Simulation summary

At the rev-vdW-DF2//r2SCAN+rVV10 level, amorphous HfO₂ with 6.7 OH/nm² after adsorption of 1.7 HCl/nm² (surface unit cell of 1.20 nm²) (remark: one patch of a glass that a learned potential made) shows a shift of the vacuum level from the unmodified surface (against the potential deep in the slab) of 0.50 eV.